DFT results

## Hf on Si's site near the interface of SiO2 on Si(001) (model 3), 1.7 Å into the amorphous SiO2 from interface 2, at a site bonded to 4 O
HSE06 results
remark: one site in one model; shallow levels aren't counted
stable charge state throughout the Si band gap: 0.00 e